Simulation summary

a (110) superlattice of rock-salt MgO and ZnO, 2 and 1 cation planes in turn, stress-free / LDA (remark: not checked against measurements) / total energy referenced to 0.667 NaCl-type MgO plus 0.333 wurtzite-type ZnO 58.1 meV per formula unit